At the r²SCAN level, Cu4CoO3 [Ima2] shows a highest spin moment of any atom of 2.470 μ_B. According to PBE+U, LiV7O12 [C2/m] has a highest spin moment of any atom of 1.900 μ_B. According to PBE+U, MgMnVO4 [Cmcm] has a highest spin moment of any atom of 4.530 μ_B. According to PBE+U, La2FeAlO6 [Fm-3m] has a highest spin moment of any atom of 4.301 μ_B. At the PBE+U level, Li2Mn3AsO8 [C2/m] shows a highest spin moment of any atom of 3.870 μ_B. According to PBEsol, a two-dimensional crystal of ZrVS2Se2 (remark: doubtful) has a highest spin moment of any atom of 0.943 μ_B. According to PBE+U, CsZnCoF6 [Imma] has a highest spin moment of any atom of 3.250 μ_B. At the LDA+U level, MnNiF4 [Cmmm] (on the lattice of FeNiF4) shows a highest spin moment of any atom of 4.665 μ_B. According to LDA, Sr2TiMnO6 [Fm-3m] (+3.6% shear, axes [001] and [110]) has a highest spin moment of any atom of 2.496 μ_B, a strain energy E_s of 5.509 meV atom⁻¹ and a τ of 4.479 GPa. According to PBEsol, CdMnSeTe [R3m] (remark: not the ground state) has a highest spin moment of any atom of 4.298 μ_B. At the vdW-DF-C09 level, CrTaO4 [I41md] (+0.8% biaxial strain in the (110) plane) shows a highest spin moment of any atom of 2.676 μ_B. According to PBE, CuCr4AlTe8 [F-43m] has a highest spin moment of any atom of 2.971 μ_B. At the PBEsol level, NiAs-type MnSe [P63/mmc] (+2% biaxial strain in the (0001) plane, other dimensions held) shows a highest spin moment of any atom of 3.912 μ_B, a strain energy E_s of 5.308 meV atom⁻¹ and a direction-averaged in-plane stress σ_ip (positive for tension) of 2.419 GPa. According to r²SCAN, PdMn3O7 [P21/m] has a highest spin moment of any atom of 3.100 μ_B. According to LAK, Cs2Fe2Cl3I3 [Cm] has a highest spin moment of any atom of 3.579 μ_B. At the PBEsol level, Nb3VO8 [Cmmm] (under uniaxial strain of -3% in the [010] direction, other dimensions fixed) (remark: not the ground state; doubtful: the result may have an error that comes from the set-up or the analysis) shows a highest spin moment of any atom of 1.346 μ_B. According to rev-vdW-DF2, Mn4SeTe3 [Pmm2] has a highest spin moment of any atom of 3.567 μ_B. At the PBE level, Bi2RuFeO6 [R3] (-3% biaxial strain in the (0001) plane) shows a highest spin moment of any atom of 3.670 μ_B, a strain energy E_s of 15.77 meV atom⁻¹ and a direction-averaged in-plane stress σ_ip (positive for tension) of -6.454 GPa. According to WC, La2FeScO6 [R-3] (+3% uniaxial deformation along [0001]) has a highest spin moment of any atom of 3.990 μ_B. According to PBEsol, Nb2Al3Co3 [P-4m2] (remark: doubtful) has a highest spin moment of any atom of 0.674 μ_B. According to r²SCAN, TiVO4 [P21/c] (+1.5% biaxial strain parallel to (001), zero out-of-plane strain) has a highest spin moment of any atom of 0.995 μ_B. According to PBE, Mn5Al2B2C [R-3m] has a highest spin moment of any atom of 1.940 μ_B. At the r²SCAN level, NaMnHfF7 [Cmcm] shows a highest spin moment of any atom of 4.640 μ_B. At the r²SCAN level, Na4Ni2O5 [Fddd] shows a highest spin moment of any atom of 0.700 μ_B.